CsRb3Na2P2 (space group No. 156)
functional: LDA (VWN)
remark: doubtful: it includes the strain energy of another functional's geometry
E_mix (ref. Rb2NaP and Cs2NaP, both P63/mmc): 3.420 meV/atom